| formula | symmetry | case | method | density of states within about 0.2 eV of the Fermi level [states/eV per atom] | mean Fermi velocity [10⁵ m/s] |
|---|---|---|---|---|---|
| Mo2Au | I4/mmm, tetragonal | under 5 GPa pressure | LAK | 0.633 | 5.898 |